tetragonal Li2MgZnSb2 (P-4m2, #115)
functional: HSE06
computed band gap: 1.52 eV

tetragonal ZnP2 (I4_122, #98)
functional: HSE06
computed band gap: 1.66 eV
expt.: ZnP2 (β): band gap 1.6 eV (single crystal, direct, forbidden transition, E perpendicular to c, optical absorption)

L12 Ni3Mn
functional: PBEsol
computed band gap: 0.00 eV
expt.: band gap 0 eV (ordered fcc, metallic, no gap)

trigonal TaNb2Ru2N5 (P3m1, #156)
functional: optB88-vdW
computed band gap: 0.00 eV

orthorhombic TaW3 (Immm, #71), under biaxial strain of -2% in the (001) plane
functional: HISS
computed band gap: 0.00 eV

MgCdSeS (Pmm2)
functional: HSE06
computed band gap: 1.65 eV

YSc3In2N6 (P3m1), +4.5% biaxial strain in the (10-10) plane
functional: r2SCAN+D3(BJ)-ATM+SOC
computed band gap: 0.72 eV

trigonal ScCu3Al2O6 (P-3m1, #164)
functional: rev-vdW-DF2
computed band gap: 1.95 eV

orthorhombic RbKBr2F2 (Cmcm, #63), under biaxial strain of +3% in the (100) plane
functional: HSE06
computed band gap: 3.20 eV

tetragonal IrInO4 (I4_1md, #109)
functional: rMS-RPBEl
computed band gap: 0.00 eV

Cd3Hg2Te5 (I-4m2)
functional: PBEsol0+SOC
computed band gap: 1.05 eV

trigonal InGaPSb (P3m1, #156)
functional: HSE06
computed band gap: 0.58 eV

monoclinic HfZrSnS6 (Cm, #8), (001) in-plane biaxial strain of +2%, no out-of-plane cell relaxation
functional: evGW0@PBEsol
computed band gap: 1.57 eV

half-Heusler TiIrAs (F-43m), +1% biaxial strain in the (001) plane
functional: PBE0
computed band gap: 2.11 eV

AlBiO3 (C2/m), +2% biaxial strain in the (001) plane
functional: evGW0@r2SCAN
computed band gap: 4.23 eV

ZnTe (F-43m), -1.6% uniaxial strain along [111]
functional: DD-r2SCANH
computed band gap: 2.45 eV
expt.: unstrained ZnTe (zincblende, F-43m): band gap 2.28 eV (300 K)

rhombohedral Zr2Hf3Ir (R-3m, #166)
functional: HSE06
computed band gap: 0.00 eV

orthorhombic CsMgAgSe2 (Cmme, #67), with the lattice vectors of CsMgAgS2
functional: LDA
computed band gap: 2.03 eV

orthorhombic CaScGe2 (Amm2, #38), with the lattice vectors of YScGe2
functional: HSE06
computed band gap: 0.00 eV

tetragonal SrHfO3 (I4/mcm), +3% biaxial strain in the (001) plane, other dimensions held
functional: DD-RSH-CAM
computed band gap: 6.77 eV
expt.: unstrained SrHfO3 (cubic perovskite, Pm-3m): band gap 6.1 eV

cubic Lu2Zr2O7 (Fd-3m, #227), with the lattice vectors of La2Zr2O7
functional: HSE06
computed band gap: 4.16 eV

trigonal ordered ZnS0.5Se0.5 (P3m1, #156), uniaxial strain ∥ [0001]: +1.5%
functional: PBE0
computed band gap: 3.23 eV

trigonal ZrSn2S5Se (P3m1, #156), under biaxial strain of +1.6% in the (0001) plane
functional: sX-LDA
computed band gap: 1.32 eV

triclinic InAu2AsSe4 (P1, #1)
functional: LDA+SOC
computed band gap: 0.52 eV